Computed values

| Crystal | Symmetry | Method | Result |
|---|---|---|---|
| Ba2AgAlS4 | P21/c | r²SCAN+rVV10 | mean Bader charge (Ag) 0.37 e; mean Bader charge (Ba) 1.50 e; mean Bader charge (Al) 2.34 e; mean Bader charge (S) -1.42 e |
| monoclinic Sb<sub>3</sub>AsS<sub>6</sub> | No. 11 | r²SCAN+rVV10 | mean Bader charge (Sb) 1.26 e; mean Bader charge (As) 0.90 e; mean Bader charge (S) -0.78 e |